DFT results

Compound; Space group; Case; Theory; Remark; Maximum zone-center phonon frequency (no LO-TO splitting) [cm-1]
Si3As4; P-43m; -3% uniaxial strain along [111]; PET-MAD-S 1.6 (machine-learned potential); without LO-TO splitting; 443